Relaxed structures from a DFT study of interstitial H near the interface of Al2O3 on As-terminated GaAs(001)

They can include metastable forms and reference structures, such as a clean host or a free molecule. Learned potentials proposed many of the starting structures, and made any amorphous part.

A periodic cell (Al56As56Ga48H5O78, charge -1), relaxed in r2SCAN:
243
Lattice="11.3358 0 0 0 11.3358 0 -0.0883 -0.3394 31.3893" pbc="T T T"
As 1.651 1.155 0.2
As 9.444 3.33 0.328
As 3.808 3.72 0.336
As 1.036 6.503 0.258
As 7.48 7.194 0.35
As 10.255 10.147 0.48
H 0.006 5.469 0.64
As 4.883 10.138 0.734
As 6.568 0.582 0.927
Ga 11.282 2.299 1.637
Ga 8.477 5.3 1.593
Ga 11.209 8.2 1.649
Ga 2.689 5.336 1.721
Ga 5.433 2.675 1.807
Ga 2.838 11.169 1.813
Ga 5.874 8.162 1.889
Ga 8.552 10.84 2.031
As 1.301 3.85 3.143
As 7.062 3.945 3.137
As 9.867 6.723 3.139
As 4.203 6.777 3.096
As 1.422 9.564 3.097
As 9.892 1.095 3.295
As 4.188 1.179 3.342
As 7.112 9.518 3.474
Ga 5.608 5.353 4.548
Ga 8.462 2.545 4.632
Ga 11.284 5.309 4.557
Ga 2.811 8.175 4.565
Ga 0.015 10.956 4.593
Ga 2.713 2.56 4.675
Ga 8.546 8.053 4.73
Ga 5.63 11.041 4.705
As 4.208 3.954 6.034
As 1.395 6.729 5.987
As 1.365 1.058 6.067
As 7.074 1.113 6.076
As 9.878 3.942 6.057
As 7.026 6.694 6.072
As 4.193 9.582 6.051
As 9.947 9.556 6.063
Ga 5.622 2.525 7.449
Ga 0.009 8.13 7.448
Ga 11.279 2.483 7.456
Ga 8.451 5.307 7.492
Ga 2.797 5.352 7.456
Ga 5.627 8.168 7.451
Ga 2.793 10.994 7.484
Ga 8.498 10.988 7.453
As 4.226 1.093 8.876
As 9.886 1.068 8.902
As 1.379 3.902 8.868
As 7.035 3.899 8.907
As 9.892 6.744 8.87
As 4.215 6.763 8.89
As 1.389 9.548 8.892
As 7.062 9.576 8.87
Ga 2.803 2.497 10.296
Ga 8.455 2.48 10.31
Ga 11.285 5.309 10.281
Ga 5.637 5.35 10.298
Ga 8.475 8.149 10.289
Ga 2.801 8.158 10.323
Ga 11.294 10.949 10.294
Ga 5.661 11.02 10.283
As 1.387 1.033 11.68
As 4.223 3.941 11.708
As 9.834 3.941 11.717
As 1.374 6.702 11.716
As 7.076 6.735 11.736
As 4.235 9.608 11.694
As 9.86 9.554 11.738
As 7.077 1.063 11.755
Ga 11.244 2.442 13.011
Ga 5.68 2.561 13.103
Ga 11.252 8.078 13.112
Ga 5.674 8.213 13.08
Ga 2.828 11.004 13.139
Ga 2.791 5.309 13.161
Ga 8.44 5.324 13.242
Ga 8.482 10.971 13.211
As 1.349 3.762 14.437
As 9.942 1.083 14.542
As 4.254 1.184 14.489
As 4.279 6.807 14.505
As 1.374 9.487 14.46
As 7.026 9.535 14.622
As 7.027 3.882 14.688
As 9.898 6.72 14.673
Ga 11.219 5.026 15.909
Ga 2.819 8.172 15.922
Ga 0.107 10.972 15.901
Ga 5.65 11.126 15.91
Ga 2.787 2.486 15.99
Ga 5.476 5.301 16.023
Ga 8.525 2.42 16.082
Ga 8.53 8.219 16.123
As 1.908 6.055 17.018
As 9.577 10.139 17.148
As 3.691 10.193 17.162
As 1.843 0.606 17.401
As 3.69 4.334 17.442
As 10.119 3.573 17.505
As 7.043 6.675 17.503
As 7.032 1.012 17.552
H 5.934 2.097 17.73
H 1.419 6.276 18.437
Al 8.693 5.194 18.584
Al 10.038 9.83 19.414
Al 4.235 10.248 19.509
O 9.74 6.094 19.679
Al 6.389 7.378 19.718
O 10.9 8.314 19.95
O 5.064 8.718 20.02
O 5.303 0.272 20.102
O 8.404 10.114 20.115
O 8.18 4.325 20.151
O 2.236 7.476 20.236
O 2.57 10.295 20.191
Al 7.266 0.11 20.28
O 2.721 1.965 20.283
Al 1.478 0.55 20.446
O 5.474 3.225 20.424
O 5.122 6.241 20.447
Al 1.188 9.055 20.398
O 0.06 10.636 20.423
O 8.255 1.584 20.563
Al 4.436 1.773 20.59
O 0.258 1.941 20.625
O 0.355 4.609 20.63
Al 3.941 7.539 20.712
Al 7.243 3.051 20.811
O 2.84 4.658 20.811
Al 1.549 5.89 20.783
O 7.741 7.725 20.786
Al 9.887 4.739 20.916
Al 9.591 7.405 20.904
Al 1.531 3.245 20.963
Al 4.591 4.68 21.127
Al 9.981 1.637 21.295
Al 7.866 9.217 21.858
O 9.694 3.252 22.066
O 9.6 8.88 22.137
O 7.2 10.902 22.111
O 9.741 6.044 22.156
O 1.058 9.031 22.173
O 1.773 0.608 22.318
O 4.388 1.69 22.361
O 3.764 7.706 22.446
Al 10.924 10.096 22.394
O 10.128 0.373 22.5
O 1.339 6.347 22.506
O 7.012 2.894 22.589
O 4.849 4.527 22.842
O 1.485 3.425 22.913
O 4.143 10.236 22.95
Al 2.07 7.895 23.027
Al 3.405 0.381 23.065
O 6.672 8.507 23.159
Al 4.932 8.801 23.274
Al 5.458 2.587 23.444
Al 8.573 3.045 23.419
Al 1.354 1.782 23.621
Al 7.508 0.201 23.746
Al 1.327 5.049 23.711
Al 9.54 5.939 23.878
O 8.628 1.528 24.232
O 11.185 10.288 24.195
O 6.004 0.915 24.35
O 8.502 4.509 24.346
O 8.753 7.388 24.445
Al 10.036 0.377 24.546
O 2.747 1.104 24.547
O -0.053 1.766 24.62
Al 4.612 5.051 24.576
O 11.107 5.392 24.629
O 2.781 5.594 24.594
O 8.64 10.385 24.556
O 2.052 8.457 24.681
Al 6.729 7.666 24.82
O 4.994 3.326 24.938
O 4.922 8.252 24.948
O 6.284 5.931 25.007
Al 9.114 8.869 25.357
Al 0.763 9.485 25.412
Al 7.513 4.897 25.81
Al 3.467 9.008 25.832
Al 5.61 0.353 25.989
O 4.239 10.597 26.007
Al 2.834 0.541 26.284
O 7.562 8.486 26.266
O 10.719 8.717 26.31
Al -0.045 1.947 26.414
Al 2.756 6.015 26.397
O 1.898 10.321 26.39
O 10.284 0.46 26.491
O 4.173 5.016 26.494
Al 10.835 5.167 26.453
O 8.984 5.634 26.591
Al 4.785 3.38 26.715
O 4.512 1.547 26.819
O 1.688 1.937 26.777
O 6.992 0.024 26.904
O 10.588 3.486 26.866
O 6.62 3.807 26.933
O 1.152 5.604 26.944
O 3.18 7.666 26.974
Al 7.692 8.348 27.994
Al 11.104 8.665 28.152
Al 10.294 0.247 28.28
Al 8.838 5.649 28.374
Al 1.823 2.364 28.541
O 3.722 3.113 28.468
O 7.415 6.683 28.507
Al 6.952 0.092 28.625
O 11.103 1.771 28.621
O 10.562 5.501 28.586
O 9.379 8.555 28.617
O 2.705 0.765 28.744
Al 4.478 1.359 28.705
Al 6.887 3.523 28.704
O 1.046 7.598 28.694
O 0.198 10.323 28.686
Al 10.541 3.522 28.773
Al 2.978 7.689 28.774
O 8.587 3.957 28.854
Al 1.053 5.721 28.928
O 5.169 -0.257 29.001
O 6.271 1.905 28.951
O 8.759 -0.063 29.095
O 1.02 3.855 29.076
O 2.914 5.862 29.053
O 7.042 9.46 29.214
O 5.713 4.794 29.299
O 4.85 7.73 29.297
O 2.98 9.399 29.378
Al 3.96 4.494 29.636
Al 1.784 10.735 29.58
Al 4.818 9.503 29.732
Al 6.094 6.496 29.772
Al 8.724 9.643 30.017
H 10.34 3.727 30.743
H 6.866 0.424 30.863

A periodic cell (Al56As56Ga48H5O78, net moment 1 μB), relaxed in r2SCAN:
243
Lattice="11.3358 0 0 0 11.3358 0 -0.0883 -0.3394 31.3893" pbc="T T T"
As 9.574 3.417 0.205
H 2.811 2.805 0.271
As 1.126 6.579 0.312
As 1.089 0.555 0.424
As 3.92 3.844 0.408
As 7.46 7.22 0.353
H 0.075 5.506 0.542
As 10.228 10.044 0.509
As 4.869 10.148 0.722
As 6.579 0.567 0.924
Ga 8.537 5.276 1.48
Ga 11.212 2.463 1.671
Ga 11.275 8.146 1.773
Ga 5.476 2.57 1.929
Ga 2.652 5.418 1.852
Ga 5.88 8.187 1.898
Ga 2.814 11.053 1.897
Ga 8.582 10.899 2.069
As 7.079 3.977 3.105
As 9.832 6.696 3.147
As 4.237 6.797 3.148
As 1.321 3.851 3.192
As 1.427 9.509 3.225
As 9.926 1.134 3.319
As 4.127 1.143 3.378
As 7.128 9.543 3.473
Ga 8.435 2.549 4.633
Ga 5.631 5.339 4.571
Ga 11.26 5.311 4.585
Ga 0.005 10.965 4.646
Ga 2.707 2.553 4.742
Ga 2.819 8.125 4.66
Ga 8.538 8.053 4.741
Ga 5.625 11.024 4.731
As 1.381 6.693 6.034
As 1.357 1.055 6.111
As 7.06 1.115 6.082
As 9.86 3.932 6.065
As 4.217 3.954 6.054
As 7.025 6.697 6.087
As 9.935 9.55 6.08
As 4.196 9.574 6.086
Ga 5.62 2.522 7.474
Ga 11.261 2.482 7.485
Ga 2.793 5.329 7.495
Ga 8.448 5.308 7.508
Ga -0.001 8.126 7.473
Ga 5.628 8.159 7.483
Ga 2.793 10.988 7.519
Ga 8.484 10.985 7.468
As 4.225 1.091 8.893
As 9.87 1.063 8.913
As 1.367 3.89 8.89
As 7.032 3.9 8.917
As 9.885 6.74 8.884
As 4.207 6.756 8.905
As 1.381 9.542 8.906
As 7.057 9.574 8.886
Ga 2.794 2.486 10.315
Ga 8.445 2.478 10.325
Ga 5.631 5.346 10.312
Ga 11.277 5.308 10.299
Ga 8.468 8.146 10.305
Ga 2.792 8.152 10.34
Ga 11.284 10.945 10.307
Ga 5.654 11.016 10.301
As 1.377 1.026 11.688
As 4.214 3.938 11.711
As 9.824 3.939 11.723
As 1.365 6.699 11.723
As 7.066 6.732 11.743
As 4.224 9.605 11.7
As 9.852 9.55 11.744
As 7.069 1.061 11.762
Ga 11.235 2.44 13.014
Ga 5.67 2.56 13.107
Ga 11.242 8.074 13.119
Ga 5.661 8.21 13.085
Ga 2.818 10.998 13.148
Ga 2.782 5.305 13.167
Ga 8.431 5.321 13.249
Ga 8.473 10.968 13.216
As 1.341 3.758 14.434
As 9.934 1.082 14.538
As 4.244 1.183 14.485
As 4.266 6.804 14.503
As 1.363 9.482 14.462
As 7.016 9.533 14.617
As 7.017 3.879 14.686
As 9.89 6.716 14.672
Ga 11.21 5.019 15.905
Ga 2.808 8.168 15.926
Ga 0.092 10.966 15.897
Ga 5.644 11.126 15.902
Ga 2.779 2.485 15.987
Ga 5.465 5.299 16.017
Ga 8.515 2.417 16.077
Ga 8.518 8.214 16.116
As 1.899 6.046 17.014
As 9.55 10.144 17.128
As 3.686 10.192 17.145
As 1.832 0.601 17.388
As 3.684 4.329 17.436
As 7.022 1.014 17.542
As 10.111 3.567 17.496
As 7.03 6.675 17.484
H 5.925 2.101 17.718
H 1.397 6.253 18.433
Al 8.681 5.195 18.56
Al 10.028 9.838 19.388
Al 4.237 10.258 19.486
O 9.731 6.102 19.645
Al 6.383 7.386 19.697
O 10.893 8.321 19.923
O 5.066 8.73 19.999
O 5.296 0.288 20.08
O 8.175 4.333 20.131
O 8.402 10.129 20.103
O 2.717 1.982 20.236
O 2.237 7.493 20.195
O 2.571 10.3 20.155
Al 7.257 0.121 20.265
Al 1.474 0.557 20.382
O 5.469 3.25 20.411
O 5.118 6.254 20.432
Al 1.186 9.065 20.358
O 0.058 10.641 20.382
O 8.237 1.598 20.559
Al 4.431 1.796 20.553
O 0.249 1.947 20.602
O 0.348 4.621 20.587
Al 1.544 5.906 20.724
Al 3.936 7.554 20.684
Al 7.234 3.07 20.806
O 2.836 4.674 20.774
O 7.734 7.736 20.761
Al 1.526 3.259 20.905
Al 9.88 4.746 20.884
Al 9.581 7.412 20.869
Al 4.581 4.699 21.119
Al 9.97 1.648 21.275
Al 7.861 9.224 21.837
O 9.688 3.265 22.051
O 9.722 6.052 22.12
O 9.594 8.876 22.115
O 1.057 9.041 22.135
O 7.184 10.904 22.095
O 1.789 0.594 22.25
O 4.39 1.711 22.326
O 3.758 7.713 22.419
Al 10.919 10.09 22.352
O 10.119 0.363 22.461
O 1.34 6.359 22.451
O 7.001 2.937 22.586
O 4.826 4.546 22.842
O 1.483 3.431 22.852
O 4.162 10.239 22.931
Al 3.419 0.384 23.003
Al 2.062 7.903 22.988
O 6.675 8.502 23.15
Al 4.935 8.793 23.252
Al 5.436 2.626 23.427
Al 8.566 3.07 23.41
Al 1.355 1.78 23.516
Al 1.323 5.055 23.641
Al 7.485 0.218 23.723
Al 9.532 5.955 23.838
O 8.624 1.535 24.192
O 11.161 10.269 24.163
O 5.989 0.944 24.333
O 8.515 4.526 24.364
O 8.754 7.39 24.448
Al 10.02 0.368 24.473
O 2.739 1.129 24.474
O -0.039 1.715 24.518
O 8.621 10.4 24.538
Al 4.595 5.071 24.585
O 11.112 5.413 24.556
O 2.736 5.596 24.583
O 2.042 8.465 24.647
Al 6.732 7.661 24.809
O 4.957 3.336 24.937
O 4.91 8.221 24.923
O 6.296 5.929 25.027
Al 9.11 8.888 25.337
Al 0.755 9.493 25.383
Al 7.535 4.908 25.844
Al 3.461 8.99 25.787
O 4.228 10.585 25.924
Al 5.583 0.363 25.96
Al 2.826 0.532 26.161
Al -0.051 1.959 26.273
Al 10.826 5.079 26.336
O 7.56 8.501 26.256
O 10.712 8.755 26.302
Al 2.689 6.021 26.379
O 1.892 10.329 26.367
O 10.286 0.501 26.491
O 4.126 5.042 26.483
O 9.043 5.625 26.643
Al 4.742 3.394 26.71
O 10.615 3.448 26.714
O 4.432 1.517 26.794
O 1.643 1.826 26.809
O 6.961 0.057 26.887
O 6.574 3.844 26.95
O 1.072 5.615 26.971
O 3.125 7.678 26.955
Al 7.702 8.367 27.982
Al 11.095 8.727 28.129
Al 10.28 0.345 28.275
O 3.811 3.157 28.403
Al 8.864 5.613 28.424
Al 1.572 2.312 28.546
O 7.439 6.702 28.51
Al 6.915 0.133 28.602
O 9.378 8.623 28.613
Al 4.423 1.397 28.685
Al 6.813 3.559 28.722
O 1.002 7.625 28.691
O 0.186 10.391 28.687
O 11.091 1.835 28.777
Al 2.925 7.724 28.753
O 8.482 3.981 28.922
O 10.529 5.44 28.898
Al 1.004 5.729 28.907
O 5.114 -0.234 28.967
O 2.641 0.929 29.04
O 6.223 1.92 28.958
O 2.872 5.9 29.035
O 8.742 0 29.093
O 1.08 3.871 29.217
O 7.035 9.501 29.19
O 4.819 7.767 29.279
Al 10.515 3.562 29.392
O 5.65 4.855 29.367
O 2.939 9.442 29.369
Al 3.892 4.518 29.53
Al 1.759 10.774 29.594
Al 6.095 6.556 29.743
Al 4.783 9.534 29.708
Al 8.72 9.714 29.972
H 6.797 0.529 30.865

A periodic cell (Al56As56Ga48H5O78, charge +1), relaxed in r2SCAN:
243
Lattice="11.3358 0 0 0 11.3358 0 -0.0883 -0.3394 31.3893" pbc="T T T"
As 9.56 3.447 0.19
H 2.785 2.862 0.263
As 1.152 6.592 0.324
As 7.497 7.301 0.344
As 0.839 0.387 0.4
As 3.918 3.852 0.407
H 0.096 5.517 0.529
As 10.292 10.015 0.562
As 4.82 10.153 0.732
As 6.552 0.559 0.93
Ga 8.544 5.313 1.473
Ga 11.134 2.502 1.718
Ga 5.45 2.565 1.944
Ga 2.654 5.419 1.867
Ga 0.007 8.081 1.865
Ga 5.873 8.2 1.902
Ga 2.716 10.99 1.907
Ga 8.573 10.932 2.105
As 7.062 3.995 3.087
As 1.31 3.852 3.197
As 9.813 6.694 3.172
As 4.242 6.799 3.152
As 4.054 1.134 3.346
As 1.407 9.49 3.303
As 9.908 1.149 3.357
As 7.121 9.551 3.476
Ga 8.396 2.575 4.648
Ga 5.624 5.338 4.583
Ga 11.249 5.305 4.607
Ga 2.837 8.105 4.699
Ga 5.589 11.032 4.716
Ga 11.315 10.972 4.699
Ga 2.686 2.553 4.754
Ga 8.518 8.059 4.764
As 1.371 6.686 6.045
As 1.346 1.061 6.132
As 7.025 1.122 6.072
As 9.843 3.933 6.075
As 4.202 3.953 6.053
As 7.01 6.696 6.097
As 9.91 9.549 6.103
As 4.194 9.579 6.098
Ga 5.601 2.526 7.486
Ga 11.244 2.485 7.505
Ga 2.782 5.322 7.511
Ga 8.436 5.312 7.524
Ga -0.01 8.125 7.49
Ga 5.62 8.16 7.501
Ga 2.784 10.989 7.536
Ga 8.455 10.993 7.477
As 4.214 1.093 8.901
As 9.849 1.064 8.916
As 1.354 3.89 8.9
As 7.019 3.901 8.92
As 9.875 6.74 8.892
As 4.195 6.755 8.909
As 1.372 9.541 8.912
As 7.043 9.577 8.896
Ga 2.782 2.486 10.327
Ga 8.431 2.481 10.335
Ga 5.621 5.347 10.321
Ga 11.268 5.309 10.312
Ga 8.46 8.149 10.315
Ga 11.27 10.946 10.312
Ga 5.642 11.018 10.316
Ga 2.783 8.151 10.351
As 1.365 1.025 11.69
As 4.205 3.939 11.714
As 9.813 3.939 11.726
As 1.358 6.699 11.729
As 7.058 6.733 11.745
As 4.213 9.604 11.704
As 9.844 9.551 11.748
As 7.059 1.061 11.768
Ga 11.226 2.441 13.019
Ga 5.661 2.562 13.114
Ga 11.236 8.075 13.125
Ga 5.653 8.21 13.09
Ga 2.776 5.305 13.174
Ga 2.808 10.998 13.154
Ga 8.466 10.969 13.223
Ga 8.422 5.322 13.255
As 1.336 3.756 14.435
As 9.928 1.081 14.539
As 4.235 1.183 14.486
As 4.26 6.803 14.505
As 1.357 9.48 14.464
As 7.011 9.531 14.616
As 7.01 3.879 14.688
As 9.885 6.714 14.672
Ga 11.206 5.018 15.905
Ga 2.803 8.167 15.929
Ga 0.086 10.965 15.898
Ga 5.639 11.126 15.9
Ga 2.774 2.485 15.992
Ga 5.46 5.298 16.021
Ga 8.512 2.416 16.078
Ga 8.515 8.212 16.115
As 1.893 6.046 17.015
As 9.543 10.144 17.124
As 3.683 10.19 17.14
As 1.827 0.599 17.389
As 3.678 4.329 17.437
As 7.02 1.012 17.539
As 10.112 3.562 17.494
As 7.032 6.673 17.478
H 5.922 2.098 17.718
H 1.387 6.252 18.433
Al 8.685 5.196 18.553
Al 10.037 9.837 19.381
Al 4.247 10.254 19.477
O 9.738 6.104 19.635
Al 6.396 7.385 19.693
O 10.905 8.322 19.918
O 5.078 8.728 19.993
O 5.305 0.282 20.074
O 8.181 4.335 20.125
O 8.414 10.13 20.102
O 2.582 10.301 20.149
O 2.729 1.983 20.227
O 2.25 7.496 20.187
Al 7.265 0.121 20.255
Al 1.199 9.066 20.349
Al 1.485 0.559 20.363
O 5.478 3.246 20.404
O 5.133 6.25 20.428
O 0.065 10.642 20.378
O 8.248 1.597 20.549
Al 4.442 1.792 20.545
O 0.261 1.949 20.589
O 0.358 4.623 20.576
Al 1.553 5.908 20.709
Al 3.95 7.548 20.674
Al 7.243 3.068 20.794
O 2.846 4.677 20.765
O 7.746 7.738 20.756
Al 1.538 3.262 20.886
Al 9.89 4.747 20.871
Al 9.592 7.413 20.86
Al 4.592 4.695 21.11
Al 9.981 1.651 21.259
Al 7.875 9.228 21.828
O 9.699 3.266 22.04
O 9.733 6.052 22.111
O 9.607 8.879 22.114
O 1.071 9.045 22.128
O 7.191 10.905 22.09
O 1.799 0.592 22.238
O 4.404 1.699 22.321
Al 10.934 10.097 22.335
O 1.35 6.362 22.439
O 3.775 7.708 22.411
O 10.132 0.372 22.455
O 7.01 2.93 22.577
O 1.499 3.431 22.835
O 4.836 4.532 22.836
Al 3.424 0.377 22.99
Al 2.078 7.905 22.971
O 4.158 10.227 22.961
O 6.693 8.502 23.149
Al 4.952 8.785 23.244
Al 5.445 2.621 23.418
Al 8.575 3.068 23.395
Al 1.367 1.782 23.494
Al 1.335 5.052 23.619
Al 7.497 0.22 23.715
Al 9.539 5.949 23.825
O 11.182 10.284 24.149
O 8.636 1.539 24.187
O 6.004 0.94 24.341
O 8.525 4.518 24.36
O 8.76 7.379 24.447
Al 10.036 0.378 24.45
O 2.746 1.129 24.465
O -0.022 1.734 24.507
O 11.122 5.397 24.543
O 8.638 10.406 24.532
Al 4.606 5.061 24.573
O 2.75 5.587 24.569
O 2.057 8.455 24.637
Al 6.747 7.655 24.805
O 4.972 3.328 24.936
O 4.927 8.211 24.918
O 6.303 5.921 25.027
Al 9.12 8.888 25.315
Al 0.774 9.492 25.357
Al 7.54 4.897 25.836
Al 3.481 8.982 25.77
O 4.244 10.578 25.933
Al 5.601 0.356 25.965
Al 2.843 0.519 26.141
Al -0.018 1.965 26.256
Al 10.837 5.07 26.316
O 7.581 8.505 26.256
O 10.726 8.751 26.276
Al 2.698 6.02 26.351
O 1.903 10.321 26.359
O 10.305 0.521 26.48
O 4.122 5.029 26.485
O 9.056 5.608 26.637
Al 4.748 3.384 26.704
O 4.44 1.507 26.809
O 1.667 1.801 26.828
O 10.659 3.446 26.757
O 6.972 0.054 26.909
O 3.14 7.671 26.943
O 6.575 3.844 26.96
O 1.081 5.619 26.956
Al 7.73 8.386 27.982
Al 11.117 8.723 28.084
Al 10.302 0.37 28.251
O 3.813 3.15 28.416
Al 8.877 5.612 28.414
O 7.464 6.719 28.51
Al 6.928 0.132 28.62
Al 1.592 2.319 28.554
O 9.416 8.627 28.614
Al 4.428 1.393 28.7
Al 6.818 3.561 28.728
O 1.012 7.624 28.676
Al 2.93 7.721 28.733
O 0.183 10.388 28.655
O 11.12 1.834 28.805
O 8.49 3.985 28.922
O 10.54 5.449 28.904
Al 1.013 5.73 28.871
O 5.12 -0.242 28.981
O 6.228 1.92 28.979
O 2.878 5.908 29.043
O 8.782 0.036 29.102
O 2.633 0.939 29.131
O 1.096 3.882 29.215
O 7.107 9.53 29.212
O 4.831 7.787 29.277
Al 10.533 3.567 29.366
O 5.662 4.873 29.392
O 2.924 9.439 29.359
Al 3.901 4.527 29.52
Al 1.733 10.756 29.569
Al 6.118 6.582 29.732
Al 4.742 9.543 29.722
Al 8.8 9.754 29.934
H 6.758 0.529 30.871

A periodic cell (Al56As56Ga48H5O78, charge -1), relaxed in r2SCAN:
243
Lattice="11.3358 0 0 0 11.3358 0 -0.0883 -0.3394 31.3893" pbc="T T T"
H 2.472 1.962 0.166
As 9.568 3.397 0.174
As 3.838 3.757 0.317
As 1.089 6.545 0.28
As 7.449 7.181 0.35
As 1.404 0.855 0.387
H 0.046 5.47 0.525
As 10.211 10.086 0.5
As 4.878 10.131 0.739
As 6.561 0.584 0.931
Ga 8.513 5.24 1.469
Ga 11.174 2.431 1.68
Ga 2.682 5.332 1.735
Ga 11.186 8.149 1.675
Ga 5.437 2.676 1.802
Ga 5.871 8.146 1.893
Ga 8.546 10.857 2.047
Ga 2.853 11.037 1.951
As 7.078 3.953 3.101
As 9.827 6.675 3.125
As 4.202 6.763 3.11
As 1.31 3.847 3.164
As 1.386 9.491 3.167
As 9.892 1.097 3.309
As 4.182 1.181 3.349
As 7.107 9.515 3.472
Ga 5.623 5.335 4.535
Ga 8.437 2.541 4.621
Ga 11.264 5.304 4.557
Ga 2.805 8.123 4.605
Ga 0.001 10.952 4.616
Ga 2.706 2.546 4.697
Ga 8.535 8.034 4.718
Ga 5.626 11.03 4.71
As 4.21 3.947 6.032
As 1.376 6.697 6.012
As 1.358 1.048 6.084
As 7.064 1.107 6.078
As 9.863 3.928 6.053
As 7.017 6.685 6.072
As 9.931 9.538 6.064
As 4.183 9.572 6.054
Ga 5.613 2.517 7.453
Ga 11.264 2.476 7.459
Ga 2.792 5.33 7.466
Ga 8.443 5.299 7.489
Ga -0.004 8.12 7.455
Ga 5.62 8.158 7.452
Ga 2.788 10.981 7.492
Ga 8.486 10.976 7.452
As 4.219 1.085 8.88
As 9.873 1.058 8.901
As 1.368 3.888 8.874
As 7.027 3.893 8.907
As 9.881 6.735 8.873
As 4.205 6.754 8.89
As 1.378 9.538 8.895
As 7.051 9.568 8.871
Ga 2.793 2.485 10.299
Ga 8.445 2.473 10.309
Ga 5.629 5.344 10.297
Ga 11.276 5.303 10.283
Ga 2.792 8.149 10.324
Ga 8.465 8.143 10.29
Ga 11.284 10.942 10.294
Ga 5.652 11.013 10.285
As 1.376 1.025 11.681
As 4.213 3.937 11.705
As 9.823 3.935 11.715
As 1.364 6.697 11.716
As 7.065 6.73 11.736
As 9.85 9.548 11.737
As 4.223 9.602 11.692
As 7.068 1.058 11.754
Ga 11.234 2.438 13.009
Ga 5.67 2.559 13.1
Ga 11.243 8.074 13.111
Ga 5.663 8.21 13.079
Ga 2.818 10.998 13.139
Ga 2.782 5.304 13.16
Ga 8.431 5.32 13.239
Ga 8.473 10.967 13.209
As 1.339 3.76 14.434
As 9.933 1.081 14.538
As 4.244 1.183 14.482
As 4.267 6.805 14.502
As 1.363 9.483 14.46
As 7.016 9.533 14.617
As 7.017 3.88 14.683
As 9.888 6.717 14.669
Ga 11.21 5.024 15.906
Ga 2.811 8.172 15.923
Ga 0.094 10.968 15.897
Ga 5.644 11.129 15.903
Ga 2.78 2.486 15.984
Ga 5.466 5.3 16.019
Ga 8.516 2.42 16.076
Ga 8.518 8.216 16.117
As 1.901 6.051 17.015
As 9.559 10.14 17.137
As 3.686 10.197 17.153
As 1.833 0.607 17.393
As 3.683 4.33 17.436
As 7.024 1.015 17.545
As 10.107 3.576 17.501
As 7.031 6.679 17.496
H 5.927 2.103 17.719
H 1.407 6.265 18.434
Al 8.682 5.202 18.577
Al 10.027 9.847 19.404
Al 4.235 10.269 19.499
O 9.731 6.109 19.665
Al 6.381 7.395 19.709
O 10.891 8.33 19.938
O 5.062 8.739 20.007
O 5.298 0.298 20.092
O 8.175 4.342 20.148
O 8.399 10.139 20.113
O 2.232 7.498 20.212
O 2.569 10.309 20.17
Al 7.257 0.13 20.287
O 2.716 1.99 20.255
Al 1.472 0.568 20.407
O 5.47 3.259 20.426
O 5.115 6.265 20.443
Al 1.183 9.074 20.376
O 0.059 10.652 20.392
O 8.237 1.608 20.571
Al 4.432 1.806 20.571
O 0.249 1.959 20.617
O 0.349 4.63 20.61
Al 3.933 7.564 20.699
Al 7.235 3.079 20.826
O 2.837 4.681 20.793
Al 1.545 5.912 20.757
O 7.734 7.746 20.772
Al 1.526 3.267 20.935
Al 9.88 4.757 20.907
Al 9.581 7.421 20.887
Al 4.583 4.71 21.137
Al 9.971 1.657 21.292
Al 7.86 9.232 21.855
O 9.685 3.273 22.065
O 9.725 6.064 22.142
O 9.594 8.889 22.126
O 7.19 10.915 22.112
O 1.054 9.049 22.152
O 1.785 0.61 22.272
O 4.39 1.72 22.342
O 3.755 7.727 22.433
Al 10.918 10.103 22.379
O 10.119 0.374 22.475
O 1.34 6.367 22.479
O 7.002 2.938 22.604
O 1.483 3.442 22.879
O 4.834 4.565 22.855
O 4.173 10.254 22.914
Al 3.417 0.391 23.02
Al 2.061 7.914 23.012
O 6.674 8.513 23.158
Al 4.934 8.808 23.264
Al 5.438 2.622 23.45
Al 8.569 3.076 23.43
Al 1.356 1.79 23.554
Al 7.495 0.224 23.745
Al 1.321 5.067 23.681
Al 9.535 5.966 23.865
O 8.629 1.543 24.213
O 11.172 10.29 24.18
O 5.995 0.95 24.349
O 8.51 4.537 24.366
Al 10.028 0.382 24.52
O 2.745 1.128 24.492
O 8.753 7.408 24.454
O -0.04 1.734 24.552
Al 4.592 5.08 24.601
O 11.109 5.426 24.587
O 2.74 5.614 24.606
O 8.629 10.407 24.556
O 2.048 8.495 24.662
Al 6.733 7.671 24.823
O 4.924 3.337 24.942
O 4.913 8.239 24.933
O 6.296 5.939 25.03
Al 9.108 8.894 25.364
Al 0.759 9.515 25.409
Al 7.532 4.915 25.849
Al 3.467 9.003 25.807
O 4.23 10.598 25.934
Al 5.588 0.371 25.982
Al 2.832 0.555 26.195
Al -0.051 1.979 26.324
O 7.555 8.509 26.269
O 10.715 8.764 26.314
Al 10.823 5.102 26.387
Al 2.703 6.024 26.419
O 1.891 10.355 26.392
O 10.294 0.499 26.499
O 4.148 5.057 26.487
O 9.027 5.65 26.639
Al 4.735 3.4 26.723
O 10.581 3.465 26.729
O 4.447 1.528 26.81
O 1.666 1.887 26.783
O 6.966 0.051 26.902
O 6.582 3.822 26.924
O 1.084 5.621 26.981
O 3.135 7.691 26.965
Al 7.693 8.375 28
Al 11.093 8.723 28.149
Al 10.291 0.343 28.29
O 3.757 3.165 28.404
Al 8.853 5.628 28.425
Al 1.66 2.365 28.529
O 7.432 6.712 28.516
Al 6.919 0.136 28.622
O 9.374 8.624 28.613
Al 4.427 1.407 28.713
O 11.13 1.836 28.728
Al 6.824 3.558 28.705
O 1.012 7.635 28.697
O 0.187 10.386 28.705
O 10.53 5.457 28.844
Al 2.94 7.723 28.766
O 8.491 3.986 28.9
Al 1.012 5.742 28.945
O 5.119 -0.229 28.984
O 2.648 0.897 28.955
O 6.223 1.928 28.954
O 2.885 5.9 29.02
O 8.748 0.003 29.091
O 1.064 3.884 29.202
O 7.037 9.508 29.21
Al 10.526 3.557 29.346
O 5.663 4.851 29.288
O 4.826 7.772 29.283
O 2.944 9.44 29.381
Al 3.916 4.521 29.583
Al 1.766 10.774 29.576
Al 6.084 6.535 29.749
Al 4.789 9.537 29.727
Al 8.725 9.714 29.989
H 6.841 0.426 30.863
